fluorite-type niobium dihydride (Fm3̄m) was studied in r²SCAN, where its modulus of rigidity (G) equals 82 GPa and its E equals 216 GPa.